dissociative ionization of gaseous SiFBr2I into SiFBr2 + I⁺ + 2 e⁻ by electron impact
functional: CCSD(T)//ωB97X-D3(BJ)
remark: not checked against measurements
reaction threshold energy from thermochemistry at 0 K: 13.33 eV

dissociative electron ionisation of isolated SnI3 to SnI2⁺ + I + 2e⁻ (cation rearranged)
functional: ωB97M-V//ωB97X-D3(BJ)
remark: not checked against measurements
reaction threshold energy from thermochemistry at 0 K: 9.70 eV

gas-phase dissociative electron attachment e⁻ + Hdmpd → (CH3)2CCHC(CH2)2 + H⁻, parent molecule: 2,4-dimethyl-1,3-pentadiene
functional: r2SCAN-D4//ωB97X-D3(BJ)
remark: not checked against measurements
reaction threshold energy from thermochemistry at 0 K: 2.83 eV

HfI2⁻ + I dissociation channel of electron attachment to an isolated HfI3 molecule
functional: CCSD(T)//ωB97X-D3(BJ)
remark: not checked against measurements; includes a large, rough spin-orbit shift
reaction threshold energy from thermochemistry at 0 K: 2.09 eV

gas-phase EI fragmentation SeOF2 + e⁻ → [SeOF]⁺ + F + 2e⁻
functional: ωB97M-V//ωB97X-D3(BJ)
remark: not checked against measurements
reaction threshold energy from thermochemistry at 0 K: 13.57 eV

MoHCl2⁻ + Cl dissociation channel of electron attachment to an isolated MoHCl3 molecule
functional: B2GP-PLYP-D3(BJ)//ωB97X-D3(BJ)
remark: not checked against measurements
reaction threshold energy from thermochemistry at 0 K: 1.57 eV

gas-phase EI fragmentation TaCl4(OCH2CF3) + e⁻ → [OCH2CF3]⁺ (rearrangement ion) + TaCl4 + 2e⁻
functional: B2GP-PLYP-D3(BJ)//ωB97X-D3(BJ)
remark: not checked against measurements
reaction threshold energy from thermochemistry at 0 K: 12.02 eV

dissociative attachment of an electron to an isolated BCl2(PH3) molecule to give atomic chlorine and the rearranged anion BCl(PH3)⁻
functional: PBE0-D3(BJ)//ωB97X-D3(BJ)
remark: not checked against measurements
reaction threshold energy from thermochemistry at 0 K: 1.33 eV

gas-phase EI fragmentation ZrClBr + e⁻ → [ZrCl]⁺ + Br + 2e⁻
functional: r2SCAN-D4//ωB97X-D3(BJ)
remark: not checked against measurements
reaction threshold energy from thermochemistry at 0 K: 11.32 eV

gas-phase ion-pair formation e⁻ + GaF3(SMe2) → GaF3⁻ + Me2S⁺ + e⁻
functional: ωB97M-V//ωB97X-D3(BJ)
remark: not checked against measurements
reaction threshold energy from thermochemistry at 0 K: 8.03 eV

gas-phase dissociative electron attachment e⁻ + RuCp(SiH3)(CO) → Ru(SiH3)(CO)⁻ + Cp
functional: ωB97M-V//ωB97X-D3(BJ)
remark: not checked against measurements; a ground state's spin is unsure
reaction threshold energy from thermochemistry at 0 K: 3.11 eV

gas-phase dissociative electron attachment e⁻ + SiEt2Cl → SiEt2⁻ + Cl
functional: ωB97M-V//ωB97X-D3(BJ)
remark: not checked against measurements
reaction threshold energy from thermochemistry at 0 K: 3.29 eV

the gas-phase dissociative ionization e⁻ + NbOF2 → NbF2 + O⁺ + 2 e⁻
functional: ωB97M-V//ωB97X-D3(BJ)
remark: not checked against measurements
reaction threshold energy from thermochemistry at 0 K: 20.92 eV

gas-phase dissociative electron attachment e⁻ + SiMe3(OMe) → SiMe2(OMe) + CH3⁻
functional: B2GP-PLYP-D3(BJ)//ωB97X-D3(BJ)
remark: not checked against measurements
reaction threshold energy from thermochemistry at 0 K: 3.94 eV

dissociation of an isolated AlBr2I molecule into AlBr2 and I⁻ upon capture of a free electron
functional: B2GP-PLYP-D3(BJ)//ωB97X-D3(BJ)
remark: not checked against measurements
reaction threshold energy from thermochemistry at 0 K: 0.46 eV

gas-phase dipolar dissociation e⁻ + WCl5(AsH3) → WCl5⁻ + AsH3⁺ + e⁻
functional: PBE0-D3(BJ)//ωB97X-D3(BJ)
remark: not checked against measurements
reaction threshold energy from thermochemistry at 0 K: 6.96 eV

gas-phase dissociative ionization e⁻ + Ru(CO)4(thf) → Ru(CO)3(thf)⁺ + CO + 2 e⁻, thf: tetrahydrofuran
functional: ωB97M-V//ωB97X-D3(BJ)
remark: not checked against measurements; far from the other functionals
reaction threshold energy from thermochemistry at 0 K: 7.37 eV

electron-impact fragmentation of C2H5I gas into a rearranged CH2ICH2⁺ cation and the atomic anion H⁻, parent molecule: iodoethane
functional: ωB97M-V//ωB97X-D3(BJ)
remark: not checked against measurements
reaction threshold energy from thermochemistry at 0 K: 10.62 eV

gas-phase ion-pair formation e⁻ + Si(OMe)3(OiPr) → Si(OMe)3⁻ + OiPr⁺ (rearranged) + e⁻
functional: r2SCAN-D4//ωB97X-D3(BJ)
remark: not checked against measurements
reaction threshold energy from thermochemistry at 0 K: 9.52 eV

dissociative ionization of gaseous OsO2Cl into OsO2 + Cl⁺ + 2 e⁻ by electron impact
functional: PBE0-D3(BJ)//ωB97X-D3(BJ)
remark: not checked against measurements
reaction threshold energy from thermochemistry at 0 K: 17.11 eV

gas-phase dissociative ionization e⁻ + α-terpinene → C7H9 (SMILES CC1=CC=[C]CC1) + iPr⁺ + 2 e⁻, parent molecule: 1-isopropyl-4-methyl-1,3-cyclohexadiene
functional: ωB97M-V//ωB97X-D3(BJ)
reaction threshold energy from thermochemistry at 0 K: 11.50 eV

gas-phase dissociative electron attachment e⁻ + AcOtBu → OtBu + CH3CO⁻, parent molecule: tert-butyl acetate
functional: B2GP-PLYP-D3(BJ)//ωB97X-D3(BJ)
remark: not checked against measurements
reaction threshold energy from thermochemistry at 0 K: 3.87 eV

gas-phase dissociative electron attachment e⁻ + SeH(NHMe) → SeH⁻ + NHMe
functional: r2SCAN-D4//ωB97X-D3(BJ)
remark: not checked against measurements
reaction threshold energy from thermochemistry at 0 K: -0.10 eV

gas-phase dissociative ionization e⁻ + AcOEt → OAc⁺ (rearranged) + C2H5 + 2 e⁻, parent molecule: ethyl acetate
functional: r2SCAN-D4//ωB97X-D3(BJ)
reaction threshold energy from thermochemistry at 0 K: 11.26 eV

the gas-phase dissociative ionization e⁻ + ScCl3(NH3) → ScCl3 + NH3⁺ + 2 e⁻
functional: CCSD(T)//ωB97X-D3(BJ)
remark: not checked against measurements
reaction threshold energy from thermochemistry at 0 K: 11.79 eV

gas-phase ion-pair formation e⁻ + Si(CH2tBu)(OMe)3 → Si(OMe)3⁻ + CH2tBu⁺ (rearranged) + e⁻
functional: B2GP-PLYP-D3(BJ)//ωB97X-D3(BJ)
remark: not checked against measurements
reaction threshold energy from thermochemistry at 0 K: 9.12 eV

the gas-phase dissociative ionization e⁻ + TiH3Cl → TiH2Cl⁺ (rearranged) + H + 2 e⁻
functional: r2SCAN-D4//ωB97X-D3(BJ)
remark: not checked against measurements
reaction threshold energy from thermochemistry at 0 K: 9.93 eV

GeBr2⁻ + H dissociation channel of electron attachment to an isolated GeHBr2 molecule
functional: ωB97M-V//ωB97X-D3(BJ)
remark: not checked against measurements
reaction threshold energy from thermochemistry at 0 K: -0.30 eV

the gas-phase dissociative ionization e⁻ + BOCl → BO + Cl⁺ + 2 e⁻
functional: r2SCAN-D4//ωB97X-D3(BJ)
remark: not checked against measurements
reaction threshold energy from thermochemistry at 0 K: 18.10 eV

gas-phase ion-pair formation e⁻ + CH2Ph → Ph⁺ + CH2⁻ + e⁻, parent molecule: benzyl radical
functional: ωB97M-V//ωB97X-D3(BJ)
remark: not checked against measurements
reaction threshold energy from thermochemistry at 0 K: 12.73 eV

gas-phase dissociative ionization e⁻ + InMe(vinyl) → InMe⁺ + C2H3 + 2 e⁻
functional: r2SCAN-D4//ωB97X-D3(BJ)
remark: not checked against measurements
reaction threshold energy from thermochemistry at 0 K: 8.66 eV

gas-phase dissociative electron attachment e⁻ + SiPh(OMe)3 → Si(OMe)3⁻ + Ph
functional: ωB97M-V//ωB97X-D3(BJ)
remark: not checked against measurements
reaction threshold energy from thermochemistry at 0 K: 3.15 eV